{"formula": "Pd4In3", "sg": "R-3", "xc": "DFT (r2SCAN)", "theoretical band gap [eV]": 0.00}
{"formula": "GeHfO3", "sg": "Pm-3m", "xc": "rev-vdW-DF2+U", "theoretical band gap [eV]": 1.47}